Computed values

[r²SCAN ΔSCF on r²SCAN+rVV10 geometries] hydroxylated wurtzite ZnO(0001), with 5.6 bridging OH per nm², surface Zn atom (bonded to 4 O, and to Cl of the adsorbate; 1.1 Å below the adsorbate-free surface's top heavy atom) beside intact adsorbed HfCl4, coverage 0.92 per nm² (remark: its lab check passed, but had no case like this; the slab has an unscreened polarization field; the slab's own field lowers the top's lines by roughly 0.2 eV against the substrate's; its calibration, in a metal, may not carry over; a bond of the surface opens): binding energy E_b of the zinc 2p3/2 level with respect to the vacuum level of the surface without adsorbates (calibrated to one measured line) = 1024.42 eV